{"formula": "electron-impact ion-pair formation from gas-phase TiCl3(O2CH) yielding TiCl3⁻ and rearranged O2CH⁺", "xc": "CCSD(T)//ωB97X-D3(BJ)", "remark": "not checked against measurements; some of this molecule's thresholds have a large triples correction", "thermochemical reaction threshold ΔE(0 K) [eV]": 9.79}
{"formula": "the gas-phase ion-pair formation e⁻ + NbF5(NHMe2) → NbF4(NHMe2)⁺ + F⁻ + e⁻", "xc": "ωB97M-V//ωB97X-D3(BJ)", "remark": "not checked against measurements", "thermochemical reaction threshold ΔE(0 K) [eV]": 9.05}
{"formula": "electron-induced heterolytic cleavage ReO2F3 → ReOF3⁺ + O⁻ in the gas phase", "xc": "CCSD(T)//ωB97X-D3(BJ)", "remark": "not checked against measurements; some of this molecule's thresholds have a large triples correction", "thermochemical reaction threshold ΔE(0 K) [eV]": 14.08}
{"formula": "gas-phase dissociative ionization e⁻ + PdCp2 → PdCp⁺ + Cp + 2 e⁻", "xc": "r2SCAN-D4//ωB97X-D3(BJ)", "remark": "not checked against measurements; a ground state's spin is unsure", "thermochemical reaction threshold ΔE(0 K) [eV]": 9.43}
{"formula": "the gas-phase dissociative electron attachment e⁻ + BMe3(PMe3) → BMe2(PMe3)⁻ + CH3", "xc": "B2GP-PLYP-D3(BJ)//ωB97X-D3(BJ)", "remark": "not checked against measurements", "thermochemical reaction threshold ΔE(0 K) [eV]": 3.86}
{"formula": "gas-phase ion-pair formation e⁻ + Sn(tBu)(NMe2)2 → Sn(tBu)(NMe2)⁻ + NMe2⁺ (rearranged) + e⁻", "xc": "PBE0-D3(BJ)//ωB97X-D3(BJ)", "remark": "not checked against measurements", "thermochemical reaction threshold ΔE(0 K) [eV]": 6.38}
{"formula": "the gas-phase dissociative electron attachment e⁻ + ScH(iPr)2 → Sc(iPr)2⁻ (rearranged) + H", "xc": "B2GP-PLYP-D3(BJ)//ωB97X-D3(BJ)", "remark": "not checked against measurements", "thermochemical reaction threshold ΔE(0 K) [eV]": 2.48}
{"formula": "gas-phase dissociative electron attachment e⁻ + Hf(NHtBu)(OMe)3 → Hf(OMe)3 + NHtBu⁻", "xc": "r2SCAN-D4//ωB97X-D3(BJ)", "remark": "not checked against measurements", "thermochemical reaction threshold ΔE(0 K) [eV]": 3.43}
{"formula": "gas-phase dissociative electron attachment e⁻ + Sc(OH)(OEt)2 → Sc(OH)(OEt) + OEt⁻", "xc": "B2GP-PLYP-D3(BJ)//ωB97X-D3(BJ)", "remark": "not checked against measurements", "thermochemical reaction threshold ΔE(0 K) [eV]": 3.33}
{"formula": "gas-phase dissociative ionization e⁻ + RhCp(vtms) → RhCp + SiMe3(vinyl)⁺ + 2 e⁻", "case": "vtms: vinyltrimethylsilane", "xc": "r2SCAN-D4//ωB97X-D3(BJ)", "remark": "not checked against measurements", "thermochemical reaction threshold ΔE(0 K) [eV]": 11.30}
{"formula": "gas-phase dissociative ionization e⁻ + Zr(NMe2)3(O2CH) → Zr(NMe2)2(O2CH) + NMe2⁺ (rearranged) + 2 e⁻", "xc": "PBE0-D3(BJ)//ωB97X-D3(BJ)", "remark": "not checked against measurements", "thermochemical reaction threshold ΔE(0 K) [eV]": 9.52}
{"formula": "gas-phase dissociative electron attachment e⁻ + PtCl2(cod) → PtCl(cod)⁻ (rearranged) + Cl", "case": "cod: 1,5-cyclooctadiene", "xc": "PBE0-D3(BJ)//ωB97X-D3(BJ)", "remark": "not checked against measurements", "thermochemical reaction threshold ΔE(0 K) [eV]": 1.98}
{"formula": "gas-phase dissociative ionization e⁻ + Hf(vinyl)(NMe2)3 → Hf(vinyl)(NMe2)2 + NMe2⁺ (rearranged) + 2 e⁻", "xc": "B2GP-PLYP-D3(BJ)//ωB97X-D3(BJ)", "remark": "not checked against measurements", "thermochemical reaction threshold ΔE(0 K) [eV]": 10.01}
{"formula": "gas-phase dissociative electron attachment e⁻ + WCl5(NMe3) → WCl4(NMe3)⁻ + Cl", "xc": "r2SCAN-D4//ωB97X-D3(BJ)", "remark": "not checked against measurements", "thermochemical reaction threshold ΔE(0 K) [eV]": 0.99}
{"formula": "gas-phase dissociative electron attachment e⁻ + Cu(MeCp)2 → Cu(MeCp) + MeCp⁻", "xc": "r2SCAN-D4//ωB97X-D3(BJ)", "remark": "not checked against measurements", "thermochemical reaction threshold ΔE(0 K) [eV]": 1.08}
{"formula": "gas-phase electron-impact dissociative ionization of W(CO)5·py to neutral W(CO)5 + pyridine⁺, with 2 electrons outgoing", "case": "py: pyridine", "xc": "PBE0-D3(BJ)//ωB97X-D3(BJ)", "remark": "not checked against measurements", "thermochemical reaction threshold ΔE(0 K) [eV]": 10.60}
{"formula": "the gas-phase dissociative electron attachment e⁻ + SnMe3(GeH3) → SnMe2(GeH3) + CH3⁻", "xc": "CCSD(T)//ωB97X-D3(BJ)", "remark": "not checked against measurements", "thermochemical reaction threshold ΔE(0 K) [eV]": 2.88}
{"formula": "dissociative attachment of a free electron to HfF4(CO) (gas phase, products HfF3(CO)⁻ and F)", "xc": "CCSD(T)//ωB97X-D3(BJ)", "remark": "not checked against measurements", "thermochemical reaction threshold ΔE(0 K) [eV]": 5.28}
{"formula": "gas-phase dissociative ionization e⁻ + Hf(OMe)4(py) → Hf(OMe)3(py) + OCH3⁺ (rearranged) + 2 e⁻", "case": "py: pyridine", "xc": "PBE0-D3(BJ)//ωB97X-D3(BJ)", "remark": "not checked against measurements", "thermochemical reaction threshold ΔE(0 K) [eV]": 11.40}
{"formula": "dissociative electron ionisation of an isolated Co(CF3)(CO)4 molecule into Co(CF3)(CO)3⁺, neutral CO and 2 outgoing electrons", "xc": "PBE0-D3(BJ)//ωB97X-D3(BJ)", "remark": "not checked against measurements; the double hybrid and the other functionals disagree", "thermochemical reaction threshold ΔE(0 K) [eV]": 9.20}
{"formula": "electron-induced heterolytic cleavage SeH(NiPr2) → Se(NiPr2)⁺ + H⁻ in the gas phase", "xc": "ωB97M-V//ωB97X-D3(BJ)", "remark": "not checked against measurements", "thermochemical reaction threshold ΔE(0 K) [eV]": 9.18}
{"formula": "the gas-phase ion-pair formation e⁻ + S(NEt2)2 → S(NEt2)⁻ + NEt2⁺ (rearranged) + e⁻", "xc": "PBE0-D3(BJ)//ωB97X-D3(BJ)", "remark": "not checked against measurements", "thermochemical reaction threshold ΔE(0 K) [eV]": 5.91}
{"formula": "gas-phase dissociative ionization e⁻ + CoCp(PMe3) → Co(PMe3)⁺ + Cp + 2 e⁻", "xc": "B2GP-PLYP-D3(BJ)//ωB97X-D3(BJ)", "remark": "not checked against measurements", "thermochemical reaction threshold ΔE(0 K) [eV]": 9.29}
{"formula": "gas-phase dissociative electron attachment e⁻ + VCl3(OSiMe3) → VCl2(OSiMe3) + Cl⁻", "xc": "ωB97M-V//ωB97X-D3(BJ)", "remark": "not checked against measurements", "thermochemical reaction threshold ΔE(0 K) [eV]": -0.59}